Simulation summary

With rev-vdW-DF2, we obtain for O2 adsorbed on Ru(0001) precovered with 2.0 CH2CHCHCH2 per nm² (1.02 nm² cell) (remark: this method missed its lab check on clean surfaces; an adsorbed state may be short-lived) an adsorption energy (negative if bound) of -2.29 eV.
Calculations on CH3F on amorphous Al2O3 with 7.2 OH/nm² (non-dissociative adsorption, θ = 0.90 nm⁻²) with HSE06-D3//r²SCAN+rVV10 (remark: not checked against measurements; one small patch, and a learned potential made the glass; the surface is metastable, as it has a lower form) yield an adsorption energy (negative if bound) of -0.53 eV.